DFT results

[LDA] LaIr₄Ge₆(001) slab (space group I4̄2m, no. 121), 4.5 Å thick film: work function Φ = 4.98 eV
[WC] LuCd, (110) thin film, roughly 13 angstroms thick: work function Φ = 3.40 eV